Computed values

RPA, on RPBE's structures predicts that the (001) surface of Zr2CuGe2 (C2/m) (sites: 2) has an E_ads^RPA(CO) of -0.87 eV.
RPA, on RPBE's structures gives LaIrSi(100) surface (P2₁3) an E_ads^RPA(CO) of -2.01 eV.
RPA, on RPBE's structures gives the (10-11) surface of Mg3Rh3In (R-3m) an E_ads^RPA(CO) of -2.03 eV.
the study of adsorption in the RPA (on RPBE's orbitals and r2SCAN+rVV10's structures) predicts that copper aluminum ditelluride(110) surface (I-42d) (sites: 1) has an E_ads^RPA(CO) of -0.47 eV.
RPA, on RPBE's structures predicts that L12 TiIr₃(111) surface has an E_ads^RPA(CO) of -1.79 eV.
RPA, on RPBE's structures gives the (001) surface of Tb3Be2Ge4 (C2/m) an E_ads^RPA(CO) of -0.54 eV.
RPA, on RPBE's structures predicts that ScTi₃N₄(201) surface (Cmmm) (sites: 1) has an E_ads^RPA(CO) of -0.36 eV.
RPA, on RPBE's structures predicts that Li₂CuGa₂(01-12) surface (R-3m) (remark: relaxed again to a volume 8% larger than its try's) has an E_ads^RPA(CO) of -0.23 eV.